Calculated properties

Q: What does HSE06 on r2SCAN+rVV10 geometries give for a polar o-phase (Pca21) Hf$_{0.5}$Zr$_{0.5}$O$_{2}$ (101) film with 8 layers of metal ions and vacuum on both sides (polar direction c, Hf/Zr/Hf/Zr plane sequence, each surface loses 1 O per 37 Å² cell and gains 2 F per O lost) (remark: not checked against measurements; it may have no barrier to the lower form; only metastable; the k-mesh can miss a band edge)?
A: The bulk-based EA of the positively polarized surface is 2.61 eV and the χ (bulk CBM, P⁻ surface) is 4.60 eV.

Q: What does r2SCAN+rVV10 give for a free-standing HfO$_{2}$ slab (parent phase: monoclinic P21/c, orientation: ($\bar{1}$11), cation layers: 5) (1x2 slab supercell without adsorbates) (remark: not checked against measurements; the k-mesh can miss a band edge)?
A: The electron affinity E$_{vac}$ − E$_{C}$ (bulk E$_{C}$, avg. of both faces) is 2.73 eV.

Task: estimate the r2SCAN+rVV10 result for a free-standing (100) film of 6 cation layers cut from polar orthorhombic (Pca21) ZrO2 (polar axis c, with 2 HF taken up on each face per 26 Å² cell) (remark: not checked against measurements; sensitive to the arrangement of H; the k-mesh can miss a band edge).
Answer: electron affinity E$_{vac}$ − E$_{C}$ (bulk E$_{C}$, avg. of both faces) 3.23 eV